According to r²SCAN, an O atom (bonded to 4 Zn; 3.04 Å from the defect) at interstitial H (charge +1; as a hydroxyl; nearest metals Zn at 2.4 Å, Zn at 2.6 Å, Zn at 2.6 Å, Zn at 2.6 Å and Zn at 2.7 Å) in gallium zinc oxide (amorphous, 1 Ga per 5 Zn) (remark: such values missed their lab check; a learned potential made the glass; the sign means little, as η is near 1) has a ¹⁷O QCC (C_Q) of 2.09 MHz and a quadrupolar asymmetry parameter η_Q of 0.97. At the r²SCAN level, an O atom (bonded to 3 In and 1 Zn; 2.91 Å from the defect) at interstitial H (charge -1; as H on metal; nearest metals In at 1.8 Å, In at 2.1 Å, Zn at 2.3 Å, In at 3.2 Å and In at 3.3 Å) in amorphous oxide with a metal composition of In:Ga:Zn = 5:1:3 (remark: such values missed their lab check; a learned potential made the glass; usually not the lowest form at this charge; includes a lasting rearrangement of the glass; the sign means little, as η is near 1) shows a ¹⁷O QCC (C_Q) of 1.40 MHz and a quadrupolar asymmetry parameter η_Q of 0.99. According to HSE06 on r²SCAN geometries, an O atom (bonded to 1 In and 2 Zn at 1.90 to 2.09 Å) in a-InGaZnO4 cooled at a rate of 3 × 10¹² K/s (non-defective cell, melt-quench realization 7) (remark: such values missed their lab check; a learned potential made the glass; the sign means little, as η is near 1) has a ¹⁷O QCC (C_Q) of -4.49 MHz. At the LAK on r²SCAN geometries level, an O atom (bonded to 3 In at 2.08 to 2.13 Å) in indium gallium oxide (amorphous, 3 In per 1 Ga) (non-defective cell, melt-quench realization 2) (remark: such values missed their lab check; a learned potential made the glass) shows a ¹⁷O QCC (C_Q) of 4.57 MHz. According to r²SCAN, an O atom (bonded to 2 Ga and 1 Zn; 3.27 Å from the defect) at interstitial H (charge -1; as a hydroxyl; nearest metals Ga at 2.4 Å, In at 2.4 Å, Ga at 2.6 Å, Ga at 2.7 Å and Ga at 3.3 Å) in amorphous oxide with a metal composition of In:Ga:Zn = 1:4:1 (remark: such values missed their lab check; a learned potential made the glass; metals trap two of the electrons, and in HSE06 such forms are almost never as stable as charge +1; includes a lasting rearrangement of the glass) has a ¹⁷O QCC (C_Q) of 6.25 MHz and a quadrupolar asymmetry parameter η_Q of 0.22. According to HSE06 on r²SCAN geometries, an O atom (bonded to 3 In at 2.05 to 2.11 Å) in amorphous In-Ga-Zn oxide (In:Ga:Zn = 3:1:1) (defect-free, quenched sample 1) (remark: such values missed their lab check; a learned potential made the glass) has a ¹⁷O QCC (C_Q) of 6.39 MHz. According to r²SCAN, an O atom (bonded to 1 In and 2 Ga; 2.78 Å from the defect) at an O vacancy holding one H (charge -1; as H on metal; the missing O was bonded to 1 In, 2 Ga and 1 Zn; nearest metals Zn at 1.8 Å, In at 2.2 Å, Ga at 2.4 Å, Ga at 3.1 Å and Zn at 3.4 Å) in amorphous oxide with a metal composition of In:Ga:Zn = 1:2:1 (remark: such values missed their lab check; a learned potential made the glass; it may ionize in a larger cell; metals trap two of the electrons, and in HSE06 such forms are almost never as stable as charge +1) has a ¹⁷O QCC (C_Q) of 5.49 MHz and a quadrupolar asymmetry parameter η_Q of 0.45. At the HSE06 on r²SCAN geometries level, an O atom (bonded to 1 In and 2 Zn at 1.88 to 2.09 Å) in amorphous oxide with a metal composition of In:Ga:Zn = 2:1:1 (non-defective cell, melt-quench realization 3) (remark: such values missed their lab check; a learned potential made the glass) shows a ¹⁷O QCC (C_Q) of 4.31 MHz. According to HSE06 on r²SCAN geometries, an O atom (bonded to 2 In and 1 Ga; 3.78 Å from the defect) at interstitial H (charge -1; as a hydroxyl; nearest metals Ga at 2.5 Å, Ga at 2.7 Å, In at 2.8 Å, In at 3.0 Å and Ga at 3.2 Å) in amorphous oxide with a metal composition of In:Ga:Zn = 2:3:1 (remark: such values missed their lab check; a learned potential made the glass; it may ionize in a larger cell; metals trap two of the electrons, and in HSE06 such forms are almost never as stable as charge +1) has a ¹⁷O QCC (C_Q) of 5.59 MHz. At the LAK on r²SCAN geometries level, an O atom (bonded to 3 In and 1 Zn; 2.66 Å from the defect) at an O vacancy holding two H (charge +2; as one H on metal and a hydroxyl; the missing O was bonded to 3 In; nearest metals In at 2.1 Å, In at 2.1 Å, In at 2.3 Å, In at 3.4 Å and In at 3.6 Å) in indium zinc oxide (amorphous, 5 In per 1 Zn) (remark: such values missed their lab check; a learned potential made the glass; includes a lasting rearrangement of the glass) shows a ¹⁷O QCC (C_Q) of 1.58 MHz. At the r²SCAN level, an O atom (bonded to 2 In, 1 Ga and 1 Zn; 3.44 Å from the defect) at an O vacancy (charge +2; the missing O was bonded to 2 In and 1 Zn; nearest metals Zn at 2.0 Å, In at 2.4 Å, In at 2.6 Å, In at 3.1 Å and Zn at 3.1 Å) in amorphous oxide with a metal composition of In:Ga:Zn = 4:2:3 (remark: such values missed their lab check; a learned potential made the glass) shows a ¹⁷O QCC (C_Q) of -2.63 MHz and a quadrupolar asymmetry parameter η_Q of 0.24. At the r²SCAN with semicore states level, an O atom (bonded to 1 In and 2 Ga at 1.82 to 2.15 Å) in amorphous oxide with a metal composition of In:Ga:Zn = 1:3:2 (non-defective cell, melt-quench realization 7) (remark: such values missed their lab check; a learned potential made the glass) shows a ¹⁷O QCC (C_Q) of 5.66 MHz. At the r²SCAN level, an O atom (bonded to 2 In and 2 Zn at 1.95 to 2.22 Å) in indium zinc oxide (amorphous, 1 In per 3 Zn) (non-defective cell, melt-quench realization 4) (remark: such values missed their lab check; a learned potential made the glass; the sign means little, as η is near 1) shows a ¹⁷O QCC (C_Q) of -1.78 MHz and a quadrupolar asymmetry parameter η_Q of 0.92. According to HSE06 on r²SCAN geometries, an O atom (bonded to 3 In and 1 Ga; 2.97 Å from the defect) at interstitial H (charge -1; as H on metal; nearest metals Ga at 1.6 Å, Ga at 2.0 Å, Ga at 2.8 Å, In at 3.2 Å and In at 3.2 Å) in indium gallium oxide (amorphous, 1 In per 1 Ga) (remark: such values missed their lab check; a learned potential made the glass; usually not the lowest form at this charge) has a ¹⁷O QCC (C_Q) of 2.82 MHz. At the HSE06 on r²SCAN geometries level, an O atom (bonded to 2 Ga and 1 Zn; 3.70 Å from the defect) at an O vacancy holding one H (charge -1; as H on metal; the missing O was bonded to 2 Ga and 2 Zn; nearest metals Ga at 1.4 Å, Ga at 1.7 Å, Ga at 2.1 Å, Ga at 3.0 Å and Ga at 3.6 Å) in gallium zinc oxide (amorphous, 5 Ga per 1 Zn) (remark: such values missed their lab check; a learned potential made the glass; metals trap two of the electrons, and in HSE06 such forms are almost never as stable as charge +1) shows a ¹⁷O QCC (C_Q) of 5.99 MHz. According to HSE06 on r²SCAN geometries, an O atom (bonded to 3 In and 1 Zn; 3.32 Å from the defect) at an O vacancy holding one H (charge +1; as H on metal; the missing O was bonded to 1 In and 3 Zn; nearest metals Zn at 1.9 Å, Zn at 2.0 Å, Zn at 2.2 Å, In at 2.4 Å and Zn at 3.0 Å) in indium zinc oxide (amorphous, 1 In per 1 Zn) (remark: such values missed their lab check; a learned potential made the glass) has a ¹⁷O QCC (C_Q) of -2.10 MHz. At the HSE06 on r²SCAN geometries level, an O atom (bonded to 1 Ga and 3 Zn; 3.44 Å from the defect) at interstitial H (charge -1; as a hydroxyl; nearest metals Ga at 2.2 Å, Ga at 2.4 Å, Zn at 2.4 Å, Zn at 2.6 Å and Zn at 2.7 Å) in amorphous Ga-Zn oxide (Ga:Zn = 1:1) (remark: such values missed their lab check; a learned potential made the glass; metals trap two of the electrons, and in HSE06 such forms are almost never as stable as charge +1; includes a lasting rearrangement of the glass; the sign means little, as η is near 1) shows a ¹⁷O QCC (C_Q) of 2.32 MHz. According to r²SCAN, an O atom (bonded to 1 In, 1 Ga and 1 Zn at 1.86 to 2.09 Å) in amorphous oxide with a metal composition of In:Ga:Zn = 1:1:4 (non-defective cell, melt-quench realization 2) (remark: such values missed their lab check; a learned potential made the glass) has a ¹⁷O QCC (C_Q) of -3.86 MHz and a quadrupolar asymmetry parameter η_Q of 0.79. At the LAK on r²SCAN geometries level, an O atom (bonded to 2 Ga and 1 Zn; 3.58 Å from the defect) at interstitial H (charge -1; as H on metal; nearest metals Ga at 1.5 Å, Zn at 2.2 Å, Zn at 2.3 Å, Zn at 2.9 Å and Zn at 3.4 Å) in amorphous Ga-Zn oxide (Ga:Zn = 1:2) (remark: such values missed their lab check; a learned potential made the glass; usually not the lowest form at this charge) shows a ¹⁷O QCC (C_Q) of 4.72 MHz. At the LAK on r²SCAN geometries level, an O atom (bonded to 1 In, 1 Ga and 2 Zn at 1.85 to 2.27 Å) in amorphous oxide with a metal composition of In:Ga:Zn = 1:1:2 (non-defective cell, melt-quench realization 2) (remark: such values missed their lab check; a learned potential made the glass) shows a ¹⁷O QCC (C_Q) of 2.96 MHz. According to r²SCAN, an O atom (bonded to 2 In and 1 Ga; 2.57 Å from the defect) at an O vacancy holding two H (charge 0; as two H on metals; the missing O was bonded to 3 In and 1 Ga; nearest metals Ga at 1.9 Å, In at 2.2 Å, In at 2.3 Å, In at 2.5 Å and In at 3.4 Å) in indium gallium oxide (amorphous, 2 In per 1 Ga) (remark: such values missed their lab check; a learned potential made the glass) has a ¹⁷O QCC (C_Q) of 5.56 MHz and a quadrupolar asymmetry parameter η_Q of 0.39.